First-principles data

Crystal & System & Theory & Ti 3d weight in the excess-electron MO of the relaxed anion [%] & Share of the attached electron's orbital in the relaxed anion not accounted for by the isolated atoms' occupied shells [%] & RMS radius of the excess-electron orbital in the relaxed anion [Å] \\
\hline
gaseous Ti(CF3)4 & name: tetrakis(trifluoromethyl)titanium & ωB97M-V//ωB97X-D3(BJ) & 92 & 5 & 1.1 \\